Task: estimate the rev-vdW-DF2 result for the band of the bend of OH bonded to Si (the highest in wavenumber of 3 such; one mode per cell) at the reacting site before the step O-H* + SiH3(NiPr2) → O-SiH3* + HNiPr2 on a-SiO2 terminated by OH at an areal density of 4.1 nm⁻² (cell covering 1.5 square nanometres) (remark: such values missed their lab check in r2SCAN+rVV10; one small patch, and a learned potential made the glass).
Answer: harm. freq. 1070 cm^-1

Q: What does HSE06 at r²SCAN's lattice give for H_i in sinoite (Si2N2O) (charge -1, C1 symmetry, local vibrational mode: the highest of 2, mainly a stretch of Si-H)?
A: The harm. freq. is 1996 cm^-1.

Q: What does GGA-PBEsol give for the band of the antisymmetric C-H stretch of CH3 bonded to N (one mode per cell) at the reacting site after the step SiMe3(NMe2) → SiMe3* + NMe2* on (0001)-oriented α-Al2O3 with a bare surface (cell covering 1.4 square nanometres) (remark: such values missed their lab check in r2SCAN+rVV10; the product may have lower forms)?
A: The harm. freq. is 2986 cm^-1.

Q: What does GGA-PBEsol give for the band of the antisymmetric stretch of H bonded to two Si (one mode per cell) at the reacting site after the step Si2H6(g) → Si2H5* + H* (at the two atoms of one dimer (bare Si and bare Si)) on clean Si0.75Ge0.25(001)-2×1 (2.4 nm² cell) (remark: the product may have lower forms)?
A: The harm. freq. is 1718 cm^-1.

Task: estimate the r²SCAN result for a Si_Hf-H_i pair in ordered Hf0.5Zr0.5O2 (space group Pc) (polar orthorhombic phase, Hf and Zr in alternate (001) planes, charge -1, C1 symmetry, local vibrational mode: the 6th highest of 6, mainly a stretch of O-Si) (remark: its lab check passed, but had no case like this).
Answer: harm. freq. 833 cm^-1, wavenumber ν̃ in the harmonic approximation (Si-30 replacing Si-28 on the defect's Si site) 824 cm^-1 and harmonic frequency ω with an O atom 1.66 Å away from the defect's Si labeled as ¹⁸O instead of ¹⁶O 807 cm^-1

Task: estimate the r²SCAN+rVV10 result for the band of the Hf-Cl stretch of Cl bonded to Hf (one mode per cell) at the reacting site after the step HfCl4 → HfCl3* + Cl* on pristine m-HfO2(-111) surface (cell covering 1.3 square nanometres) (remark: such values missed their lab check in r2SCAN+rVV10; the product may have lower forms).
Answer: harm. freq. 398 cm^-1

Task: estimate the PBEsol at r²SCAN's lattice result for a V_N-H_i pair in wurtzite GaN (charge +2, C3v symmetry, local vibrational mode: the 2nd highest of 2) (remark: the H fills the vacancy; may lie within the host's longitudinal optical band).
Answer: harmonic wavenumber for a supercell of 72 lattice sites with single-k-point sampling 728 cm^-1

Task: estimate the r²SCAN+rVV10 result for the band of the symmetric N-H stretch of hydrogen-bonded NH2 bonded to Hf and Si (one mode per cell) at the reacting site before the step N-HfCl3* + NH3 → N-HfCl2(NH2)* + HCl (earlier: HfCl4 binds at N-H and loses Cl as HCl) on (0001) surface of β-Si3N4 bearing 6.0 NH2 and 6.0 NH per square nanometer (cell covering 1.5 square nanometres) (remark: such values missed their lab check in r2SCAN+rVV10).
Answer: harm. freq. 3379 cm^-1 and harmonic frequency with H replaced by D 2446 cm^-1